First-principles data

BaLa2PdPt2 (Pnma)
functional: r2SCAN+rVV10
surface energy of the lowest termination of the easiest face: 0.44 J/m²
work function of the lowest termination of the easiest face: 2.34 eV

CuRhCsAs₂ (I4̄m2)
functional: r2SCAN
surface energy of the lowest termination of the easiest face: 0.32 J/m²
work function of the lowest termination of the easiest face: 0.71 eV

CsZr6C4Bi3 (R-3m)
functional: r2SCAN
surface energy of the lowest termination of the easiest face: 0.11 J/m²
work function of the lowest termination of the easiest face: 1.40 eV

SnCa₈N₂ (Immm)
functional: r2SCAN+rVV10
surface energy of the lowest termination of the easiest face: 0.62 J/m²
work function of the lowest termination of the easiest face: 2.97 eV